Computed values

In experiments on BP (F-43m), the band gap is 2.1 eV (zincblende, 300 K). GW (G0W0@PBE) predicts that zinc-blende BP (F-43m) has a calculated bandgap energy of 1.96 eV.